{"compound": "BaZrO3", "space_group": "Pm-3m", "system": "(100) surface, cubic perovskite structure, 16.8 Å slab, relaxed in the 1×1 cell, cut between atomic planes 2.10 Å apart, with Zr and O outermost on one side and Ba and O on the other, on the side cut with Ba and O outermost, for the Zr atom 2.04 Å below the outermost atom", "method": "r2SCAN", "remark": "may depend on the slab's thickness", "z − z_bulk (z along the outward surface normal) [Å]": 0.04, "in-plane displacement from the bulk position [Å]": 0.00, "net Bader charge [e]": 2.61, "shortest zirconium-oxygen distance [Å]": 2.04}
{"compound": "iridium (Ir)", "space_group": "Fm-3m", "system": "kink in a step parallel to the [1-10] direction on the (110) facet, unreconstructed, from vicinal (15 17 -3), kink spacing 8.1 Å, terrace width 10.2 Å, averaged over Ir atoms with coordination number 9 (cutoff 3.25 Å)", "method": "PBEsol", "outward displacement from the bulk position normal to the vicinal surface [Å]": -0.06, "mean signed deviation of bond lengths from their bulk values [%]": -1.6, "occupied d-band center relative to the Fermi level [eV]": -3.35}
{"compound": "ruthenium aluminide (RuAl)", "space_group": "Pm-3m", "system": "kink in a step parallel to the [1-11] direction on the (110) facet, unreconstructed vicinal (6 5 -2), kink separation 8.6 Å, terrace width 8.0 Å, kink Al excess of +0.5 atoms relative to crystal and terraces, Ru atom of coordination 12 (neighbours within 3.09 Å)", "method": "PBEsol", "outward displacement from the bulk position normal to the vicinal surface [Å]": 0.11, "mean signed deviation of bond lengths from their bulk values [%]": 0.2, "occupied d-band center relative to the Fermi level [eV]": -2.11}
{"compound": "Ti2AlC", "space_group": "P63/mmc", "system": "(10-10) surface, MAX-phase structure, 15.9 Å slab, relaxed in the 1×1 cell, a corrugated cut whose sides interlock by 0.88 Å, with Al outermost on both sides, for the outermost Al atom", "method": "r2SCAN", "remark": "r2SCAN probably overstates the clean faces' magnetism", "z − z_bulk (z along the outward surface normal) [Å]": -0.42, "in-plane displacement from the bulk position [Å]": 0.00, "net Bader charge [e]": -0.70, "shortest aluminum-titanium distance [Å]": 2.81}
{"compound": "hafnia (HfO2)", "space_group": "P42/nmc", "system": "(100) surface, tetragonal structure, 17.9 Å slab, relaxed in the 1×1 cell, cut between atomic planes 1.79 Å apart, with Hf and O outermost on both sides, for the O atom 0.07 Å below the outermost atom", "method": "r2SCAN", "remark": "may depend on the slab's thickness", "z − z_bulk (z along the outward surface normal) [Å]": 0.13, "in-plane displacement from the bulk position [Å]": 1.12, "net Bader charge [e]": -1.32, "shortest oxygen-hafnium distance [Å]": 2.026}
{"compound": "TiSi2", "space_group": "Cmcm", "system": "(110) surface, C49 structure, axes a < c < b, 17.1 Å slab, relaxed in the 1×1 cell, cut between atomic planes 0.70 Å apart, with Ti outermost on both sides, for the outermost Ti atom", "method": "r2SCAN", "remark": "r2SCAN probably overstates the clean faces' magnetism", "z − z_bulk (z along the outward surface normal) [Å]": -0.23, "in-plane displacement from the bulk position [Å]": 0.01, "net Bader charge [e]": 1.18, "shortest titanium-silicon distance [Å]": 2.475}
{"compound": "lithium fluoride (LiF)", "space_group": "Fm-3m", "system": "(111) surface, relaxed 1×1 slab, t = 16.1 Å, layer spacing d = 1.15 Å at the cut, as-cleaved Li/F surfaces, F at 2.30 Å inward of the outermost atom on the F surface", "method": "r2SCAN", "remark": "a lower structure may be missing; may depend on the slab's thickness", "z − z_bulk (z along the outward surface normal) [Å]": -0.12, "in-plane displacement from the bulk position [Å]": 0.00, "net Bader charge [e]": -0.90, "shortest fluorine-lithium distance [Å]": 1.908, "on-site magnetic moment m [μB]": 0.00}
{"compound": "BaTiO3", "space_group": "P4mm", "system": "(110) surface, tetragonal perovskite structure, 16.8 Å slab, relaxed in the 1×1 cell, a cut that shares one atomic plane's atoms between the two sides, with O outermost on both sides, for the Ba atom 0.98 Å below the outermost atom", "method": "r2SCAN", "remark": "in r2SCAN the structure is unstable, or nearly so, even before it's strained; may depend on the slab's thickness", "z − z_bulk (z along the outward surface normal) [Å]": 0.17, "in-plane displacement from the bulk position [Å]": 0.09, "net Bader charge [e]": 1.60, "shortest barium-oxygen distance [Å]": 2.62}
{"compound": "ruthenium metal (Ru)", "space_group": "P63/mmc", "system": "A-B-A-B sequence of close-packed steps on the (0001)-oriented surface, vicinal (01-16) (terrace width 7.0 Å), single-layer steps of two alternating kinds, no reconstruction, Ru site with CN 11 (cutoff 3.15 Å)", "method": "PBEsol", "outward displacement from the bulk position normal to the vicinal surface [Å]": 0.04, "mean signed deviation of bond lengths from their bulk values [%]": -0.3, "occupied d-band center relative to the Fermi level [eV]": -3.12}
{"compound": "zinc telluride (ZnTe)", "space_group": "F-43m", "system": "(100) surface, Zn termination, Zn site 1.76 Å deeper than the outermost atom, 18.3 Å slab with Te-terminated back face, cleaved at a 1.53 Å interplanar gap, geometry optimized with 1×1 periodicity", "method": "r2SCAN", "remark": "the clean faces are a reconstruction, which may need heat to form; may depend on the slab's thickness", "z − z_bulk (z along the outward surface normal) [Å]": 0.09, "in-plane displacement from the bulk position [Å]": 0.05, "net Bader charge [e]": 0.53, "shortest zinc-tellurium distance [Å]": 2.674}
{"compound": "lead(II) selenide (PbSe)", "space_group": "Fm-3m", "system": "(111) surface, Se termination, Pb site 1.37 Å deeper than the outermost atom, 17.8 Å slab with Pb-terminated back face, cleaved at a 1.78 Å interplanar gap, geometry optimized with 1×1 periodicity", "method": "r2SCAN", "remark": "may depend on the slab's thickness", "z − z_bulk (z along the outward surface normal) [Å]": 0.66, "in-plane displacement from the bulk position [Å]": 0.00, "net Bader charge [e]": 0.90, "shortest lead-selenium distance [Å]": 2.872}
{"compound": "CoAl", "space_group": "Pm-3m", "system": "(211) surface, 16.1 Å slab, relaxed in the 1×1 cell, cut between atomic planes 1.15 Å apart, with Co and Al outermost on both sides, for the Co atom 2.31 Å below the outermost atom", "method": "r2SCAN", "z − z_bulk (z along the outward surface normal) [Å]": -0.01, "in-plane displacement from the bulk position [Å]": 0.02, "net Bader charge [e]": -1.91, "shortest cobalt-aluminum distance [Å]": 2.424}
{"compound": "tantalum metal (Ta)", "space_group": "Im-3m", "system": "kink in a step parallel to the [1-11] direction on the (110) facet, Ta atom with coordination number 7 (cutoff 3.41 Å) on the unreconstructed (17 14 -5) vicinal surface, kink spacing 12.3 Å, terrace width 9.6 Å", "method": "PBEsol", "outward displacement from the bulk position normal to the vicinal surface [Å]": -0.29, "mean signed deviation of bond lengths from their bulk values [%]": -4.7, "occupied d-band center relative to the Fermi level [eV]": -1.49}
{"compound": "nickel monoaluminide (NiAl)", "space_group": "Pm-3m", "system": "kink in a step parallel to the [1-11] direction on the (110) facet, unreconstructed vicinal (6 5 -2), kink separation 8.3 Å, terrace width 7.7 Å, kink Al excess of +0.5 atoms relative to crystal and terraces, Ni atom of coordination 11 (neighbours within 2.98 Å)", "method": "PBEsol", "outward displacement from the bulk position normal to the vicinal surface [Å]": 0.00, "mean signed deviation of bond lengths from their bulk values [%]": -0.3, "occupied d-band center relative to the Fermi level [eV]": -2.18}
{"compound": "CuZn", "space_group": "Pm-3m", "system": "(111) surface, 16.9 Å slab, relaxed in the 1×1 cell, cut between atomic planes 0.84 Å apart, with Zn outermost on one side and Cu on the other, on the side cut with Cu outermost, for the outermost Cu atom", "method": "r2SCAN", "remark": "may depend on the slab's thickness", "z − z_bulk (z along the outward surface normal) [Å]": -0.28, "in-plane displacement from the bulk position [Å]": 0.00, "net Bader charge [e]": -0.09, "shortest copper-zinc distance [Å]": 2.36}
{"compound": "cobalt (Co)", "space_group": "Fm-3m", "system": "B step edge (close-packed, triangular microfacet) on the (111) face, 11-fold coordinated Co atom (neighbors within 2.94 Å) on the stepped (553) surface with 9.2 Å wide terraces and unreconstructed single-layer steps", "method": "PBEsol", "outward displacement from the bulk position normal to the vicinal surface [Å]": 0.05, "mean signed deviation of bond lengths from their bulk values [%]": -0.3, "occupied d-band center relative to the Fermi level [eV]": -2.21, "on-site magnetic moment m [μB]": 1.60}
{"compound": "WSi2", "system": "step along [3-31] on the (110) surface, C11b structure, unreconstructed, one layer high, from the vicinal (5 4 -3) surface with terraces 10.2 Å wide, mean over the W atoms with 8 neighbours within 3.13 Å", "method": "PBEsol", "outward displacement from the bulk position normal to the vicinal surface [Å]": -0.13, "mean signed deviation of bond lengths from their bulk values [%]": -1.5, "occupied d-band center relative to the Fermi level [eV]": -2.44}
{"compound": "SiO2", "space_group": "P3121", "system": "(10-10) surface, α-quartz structure, 17.0 Å slab, relaxed in the 1×1 cell, a corrugated cut whose sides interlock by 1.15 Å, with O outermost on both sides, on one of the slab's two faces, for the Si atom 2.12 Å below the outermost atom", "method": "r2SCAN", "remark": "the slab may have begun to change phase, so it may depend on the thickness; may depend on the slab's thickness", "z − z_bulk (z along the outward surface normal) [Å]": -0.17, "in-plane displacement from the bulk position [Å]": 1.94, "net Bader charge [e]": 3.26, "shortest silicon-oxygen distance [Å]": 1.623}
{"compound": "CoSi2", "system": "open step along [11-2] on the (111) surface, fluorite structure, unreconstructed, terrace ending in a whole Si-Co-Si layer, one layer high, from the vicinal (597) surface with terraces 13.2 Å wide, third lowest-energy edge termination in PBEsol at midway chemical potentials, whose least coordinated atom is Co with 4 neighbours, with 1 fewer Si atom per period than the crystal and its terraces would have, mean over the Si atoms with 6 neighbours within 2.76 Å", "method": "PBEsol", "outward displacement from the bulk position normal to the vicinal surface [Å]": -0.13, "mean signed deviation of bond lengths from their bulk values [%]": -2.1}
{"compound": "tungsten (W)", "space_group": "Im-3m", "system": "kink in a step parallel to the [1-11] direction on the (110) facet, W atom with coordination number 13 (cutoff 3.28 Å) on the unreconstructed (15 10 -3) vicinal surface, kink spacing 10.0 Å, terrace width 8.8 Å", "method": "PBEsol", "outward displacement from the bulk position normal to the vicinal surface [Å]": 0.00, "mean signed deviation of bond lengths from their bulk values [%]": -0.7, "occupied d-band center relative to the Fermi level [eV]": -3.10}
{"compound": "Cu3Sn", "space_group": "Pmmn", "system": "(001) surface, D0a structure, axes b < c < a, 19.1 Å slab, relaxed in the 1×1 cell, cut between atomic planes 1.51 Å apart, with Sn outermost on both sides, for the outermost Sn atom", "method": "r2SCAN", "z − z_bulk (z along the outward surface normal) [Å]": 0.11, "in-plane displacement from the bulk position [Å]": 0.00, "net Bader charge [e]": 0.22, "shortest tin-copper distance [Å]": 2.733}
{"compound": "LN (LiNbO3)", "space_group": "R3c", "system": "(10-11) surface, LiNbO3-structured 16.9 Å slab with O at both surfaces, cut along a corrugated surface whose sides interlock by 0.60 Å, relaxed in a 1×1 cell, for the O atom 0.39 Å below the outermost atom on one face", "method": "r2SCAN", "remark": "may depend on the slab's thickness; the slab may have begun to change phase, so it may depend on the thickness", "z − z_bulk (z along the outward surface normal) [Å]": 0.19, "in-plane displacement from the bulk position [Å]": 1.15, "net Bader charge [e]": -1.25, "shortest oxygen-lithium distance [Å]": 1.803}